First-principles data

Compound & Case & Functional & Remark & Initial-state O 1s binding-energy shift (relative to its element's mean in the defect-free film) [eV] & Initial-state O 1s binding-energy shift (relative to the same atom without the defect) [eV] \\
\hline
InGaZnO$_{4}$ (amorphous, low density, 5.24 g/cm³) & O atom (neighbours Ga at 1.87 Å (which has 4 O), Zn at 1.89 Å (3 O), Zn at 2.06 Å (4 O), Zn at 2.12 Å (4 O); 3.26 Å from the defect) at an O vacancy (charge +2; the missing O was bonded to 2 Ga and 2 Zn; nearest metals Zn at 1.8 Å, Zn at 2.5 Å, Ga at 2.5 Å, Ga at 2.6 Å and Zn at 3.5 Å) & r²SCAN & not checked against measurements; a learned potential made the glass; includes a lasting rearrangement of the glass; without the cell's charged background, about 0.2 eV higher per unit of positive charge; with the core hole its sign may differ & 0.18 & 0.69 \\